Q: What does PET-OMat-S (machine-learned potential) give for SiC (No. 186) (-0.5% biaxial strain in the (0001) plane)?
A: The elastic strain energy is 0.954 meV atom⁻¹ and the mean in-plane stress σ_∥ (positive = tensile) is -2.946 GPa.

Task: estimate the SevenNet-l3i5 (machine-learned potential) result for C36 TiCo2 (P63/mmc) (+1% uniaxial strain along [0001]).
Answer: elastic strain energy 0.707 meV atom⁻¹ and σ_uniaxial (tensile > 0) 1.865 GPa

Q: What does PBEsol give for a two-dimensional structure of TaS2 (+2% biaxial strain in its plane) (remark: doubtful)?
A: The elastic strain energy is 9.307 meV atom⁻¹.

Q: What does PBE give for HfSnS4 (Imma) (-1.5% biaxial strain in the (010) plane)?
A: The elastic strain energy is 3.112 meV atom⁻¹ and the mean in-plane stress σ_∥ (positive = tensile) is -1.362 GPa.

Task: estimate the PBEsol result for InAl3N4 (P3m1) (-1.5% biaxial strain in the (0001) plane, other dimensions held).
Answer: elastic strain energy 7.494 meV atom⁻¹ and mean in-plane stress σ_∥ (positive = tensile) -6.884 GPa

Q: What does RPBE give for RuPdGe2 (No. 31) (-1.5% biaxial strain in the (100) plane)?
A: The elastic strain energy is 6.112 meV atom⁻¹ and the mean in-plane stress σ_∥ (positive = tensile) is -4.047 GPa.

Q: What does SevenNet-l3i5 (machine-learned potential) give for Hf2Zr2TiN5 (No. 166) (+1% biaxial strain in the (0001) plane, other dimensions held)?
A: The elastic strain energy is 4.110 meV atom⁻¹ and the mean in-plane stress σ_∥ (positive = tensile) is 5.594 GPa.

Q: What does EAM (force field) give for ordered W0.75Mo0.25 (No. 166) (+3.6% biaxial strain in the (11-20) plane)?
A: The elastic strain energy is 60.29 meV atom⁻¹ and the mean in-plane stress σ_∥ (positive = tensile) is 15.71 GPa.